DFT results

[PET-OMat-S (machine-learned potential)] ordered Hf1.5Zr0.5Pd in P4mm: G_Hill = 39.88 GPa, Young's modulus (Voigt–Reuss–Hill average) = 108.2 GPa, C11 = 186.6 GPa, C12 = 86.77 GPa, C13 = 114.5 GPa, C33 = 132.7 GPa
[HSE06] InCuMgTeS2 in Cm (remark: doubtful: it includes the strain energy of another functional's geometry): formation energy per atom = -0.79 eV per atom
[r²SCAN] LiRuCl6 in R-3 (remark: not the ground state): theoretical density = 2.950 g/cm³, mean nearest-neighbour (NN) spacing = 2.344 Å, lattice constant a = 6.122 Å, c = 16.68 Å, average distance from the Cl site to its 2 nearest neighbors = 2.448 Å
[WC] TiSiC2 in R3m, at 4.5 GPa: cell volume per atom = 11.5 Å^3/atom
[PBEsol] Ir3Ti5 in P4/mmm: lowest optical phonon frequency at Γ (imaginary shown as negative) = 75.65 cm⁻¹, ρph(300 K) in the ab plane = 38.24 micro-ohm cm, phonon-induced electrical resistivity in the c direction at 300 K = 118.4 micro-ohm cm, electron-phonon coupling constant λ = 0.639, electron mean free path (EMFP) at 300 K = 4.891 nm
[LDA] ZrRb2Cl6 in R-3, (11-20)-plane biaxial strain: +3.6% (remark: doubtful: the cells may differ in a second way, such as a distortion that only some of them made, so their differences needn't come from the stated change): calculated smallest direct gap = 3.453 eV
[LDA] CuPtRuNb in Pmmm: formation energy per atom = -0.34 eV per atom
[HSE06] PbNa2Br4 in Cmmm: calculated bandgap = 4.11 eV